DFT results

With r2SCAN+rVV10, we obtain for the (110) surface of Hf2CuSb3 (P-4m2) (another cut) a specific surface energy of 1.25 J/m^2.

Calculations on the (0001) face of rhombohedral YBr3 (#148) with r2SCAN+D4 yield a specific surface energy of 0.06 J/m^2.

With GGA-PBE, we obtain for the (001) face of tetragonal CsPt2Si2 (#139) a specific surface energy of 0.24 J/m^2.

Calculations on the (331) surface of half-Heusler ZrNiSn (F-43m) (no spin) with r2SCAN+rVV10 (remark: may be polar) yield a specific surface energy of 2.32 J/m^2.

With r²SCAN, we obtain for the (11-21) surface of LuIr3B2 (P6/mmm) a specific surface energy of 2.03 J/m^2.

With r²SCAN, we obtain for the (001) face of monoclinic Ba3Ir2Ga (#8) a specific surface energy of 0.23 J/m^2.

With r²SCAN, we obtain for the (111) surface of ZrPt5Al2 (P4/mmm) a specific surface energy of 1.75 J/m^2.

Calculations on the (001) face of tetragonal InCl (#129) with r2SCAN+rVV10 yield a specific surface energy of 0.14 J/m^2.

With GGA-PBE, we obtain for the (111) face of cubic Ba2Pt (#225) a specific surface energy of 0.31 J/m^2.

With r2SCAN+rVV10, we obtain for the (10-1) face of triclinic Cs2SnO2 (#2) a specific surface energy of 0.27 J/m^2.

With GGA-PBE, we obtain for the (111) face of AuCu3-type ThSn3 (#221) a specific surface energy of 0.57 J/m^2.

With r2SCAN+rVV10, we obtain for the (110) surface of Ba3SbO (Pm-3m) a specific surface energy of 0.51 J/m^2.